Formula & Space group & System & Method & Remark & Result \\
\hline
ZnAg$_{3}$La$_{4}$ & P4/mmm & gold substituting for zinc, sublattice concentration 1/4 & DFT (PBEsol) & - & energy of substitution -0.88 eV \\
Zr$_{6}$C$_{5}$ & C2/m & boron substituting for carbon (site 1 of 3), sublattice concentration 1/15 & HSE06 hybrid DFT & - & electronic density of states near the Fermi level (within about 0.4 eV) 0.201 states/eV per atom \\
Co$_{6}$Ru & R$\bar{3}$ & - & r2SCAN meta-GGA & - & electronic density of states near the Fermi level (within about 0.2 eV) 0.650 states/eV per atom; spin polarization around the Fermi energy -55.79 %; maximum site-projected spin moment 1.972 μ_B \\
Co$_{2}$Hf$_{3}$Si$_{2}$Ge & Cmc2$_{1}$ & - & SevenNet-0 (machine-learned potential) & - & formation energy from the elements -0.80 eV/atom \\
MgCa$_{5}$ & P$\bar{6}$m2 & neutral missing calcium atom (site 2 of 3), 24-atom supercell, Mg-rich conditions & SevenNet-l3i5 (machine-learned potential) & - & defect formation energy 0.20 eV \\
Cd$_{2}$ZnRu$_{6}$La$_{6}$ & Immm & - & DFT (PBEsol) & - & formation energy from the elements -0.17 eV/atom \\
BeCd4Te5 & Imm2 & (100) surface, 4.4 Å film & HSE06 hybrid DFT & - & E$_{surf}$ 0.18 J/m2 \\
Al$_{2}$CuNi$_{3}$(110) & P4/mmm & slab thickness = 4.1 Å & DFT-LDA & doubtful: it includes the strain energy of another functional's geometry & E$_{surf}$ 1.97 J/m2 \\
Ni$_{3}$Rh(111) & Pm$\bar{3}$m & slab thickness = 6.2 Å & DFT (PBEsol) & - & average distance from each atom to its closest neighbor 2.483 Å; film thickness t from the outermost nuclear positions 4.127 Å; smallest interatomic separation 2.474 Å \\
GaAl5 & P-6m2 & - & DFT (PBEsol) & - & electronic density of states near the Fermi level (within about 0.4 eV) 0.389 states/eV per atom \\
PtSrBaSi(11$\bar{2}$0) & R3m & slab thickness = 6.4 Å & r2SCAN+SOC & - & electronic density of states near the Fermi level (within about 0.2 eV) 0.892 states/eV per atom \\
InPd$_{2}$Th$_{2}$ & P4/mbm & - & PET-MAD-S 1.6 (machine-learned potential) & - & V/N 24.0 Å³ per atom \\